Formula & Symmetry & Functional & Remark & Orientationally averaged effective hole mass (harmonic average) [m_0] \\
\hline
Zn$_2$SnGeO$_6$ & #146 & vdW-DF & doubtful & 3.579 \\